| Formula | Case | Functional | Remark | Result |
|---|---|---|---|---|
| gaseous BMe2(NMe2) | name: (dimethylamino)dimethylborane | G0W0@ωB97X-D3(BJ)//ωB97X-D3(BJ) | not checked against measurements | binding energy of occupied level 13, counted from the highest, with levels of like energy grouped 21.0 eV; binding energy of occupied level 14, counted from the highest, with levels of like energy grouped 21.7 eV; binding energy of occupied level 15, counted from the highest, with levels of like energy grouped 22.7 eV; binding energy of occupied level 16, counted from the highest, with levels of like energy grouped 23.1 eV; binding energy of occupied level 17, counted from the highest, with levels of like energy grouped 28.1 eV |
| gaseous SiF3(NH3) | name: amminetrifluorosilicon | G0W0@ωB97X-D3(BJ)//ωB97X-D3(BJ) | not checked against measurements | binding energy of occupied level 13, counted from the highest, with levels of like energy grouped 19.2 eV; binding energy of occupied level 14, counted from the highest, with levels of like energy grouped 29.7 eV; binding energy of occupied level 15, counted from the highest, with levels of like energy grouped 36.1 eV; binding energy of occupied level 16, counted from the highest, with levels of like energy grouped 37.0 eV |
| gaseous Zr(NEt2)2 | name: bis(diethylamido)zirconium | G0W0@ωB97X-D3(BJ)//ωB97X-D3(BJ) | not checked against measurements; a ground state's spin is unsure; spin-contaminated | binding energy of occupied level 13, counted from the highest, with levels of like energy grouped 14.6 eV; binding energy of occupied level 14, counted from the highest, with levels of like energy grouped 15.5 eV; binding energy of occupied level 15, counted from the highest, with levels of like energy grouped 15.9 eV; binding energy of occupied level 16, counted from the highest, with levels of like energy grouped 16.2 eV; binding energy of occupied level 17, counted from the highest, with levels of like energy grouped 18.6 eV; binding energy of occupied level 18, counted from the highest, with levels of like energy grouped 18.8 eV |
| gaseous HfCpH2 | name: (cyclopentadienyl)dihydridohafnium | G0W0@ωB97X-D3(BJ)//ωB97X-D3(BJ) | not checked against measurements | binding energy of occupied level 13, counted from the highest, with levels of like energy grouped 27.5 eV |